Calculated properties

At the rev-vdW-DF2 level, Hf(NH3)Cp adsorbed on Hf/N-terminated HfN(100) (remark: some starts fell apart, so it may be short-lived) shows a d(Hf_ads–N_surf), shortest of 2.16 angstrom, a nearest-neighbour distance from adsorbate Hf to surface Hf of 3.16 angstrom, a d(C_ads–Hf_surf), shortest of 2.67 angstrom, a d(H_ads–Hf_surf), shortest of 2.32 angstrom, a maximum Hf-C bond length within the adsorbate of 2.54 angstrom and a d$_{max}$(C-C) within the adsorbate of 1.44 angstrom.